DFT results

Compound & System & Theory & Remark & Result \\
\hline
loss of one H atom from adsorbed CH$_3$OH to the Mo(321) surface, leaving CH$_2$OH* and H* & - & optB88-vdW//rev-vdW-DF2 & not checked against measurements & reaction energy relative to isolated adsorbed species, without coadsorbate interactions -0.57 eV \\
formation of CH$_3$C(C)CHC* and adsorbed atomic carbon from CH$_3$C(C)CHCC* on ruthenium (0001) precovered with O at an areal density of 11.8 at./nm² & in-plane cell area 1.02 nm² & r2SCAN+rVV10//rev-vdW-DF2 & not checked against measurements & reaction energy relative to isolated adsorbed species, without coadsorbate interactions 0.89 eV \\
α-quartz SiO2(0001) with 9.7 geminal silanols per nm² & etch step (*O)SiCl3 + HCl(g) + H2O(g) → *OH + H2O(g) + SiCl4(g) (HCl breaking the last Si-O back bond, with H2O as the proton's relay; once the site has reacted with 1 HCl), 1.44 nm² cell & HSE06-D3(BJ)//r2SCAN+rVV10 with a ωB97M-V cluster correction & not checked against measurements & ΔE (separated reactants → separated products) 0.12 eV; energy of the adsorbed products relative to the separated reactants -0.56 eV; energy to remove the two co-adsorbed product molecules to the gas phase 0.68 eV \\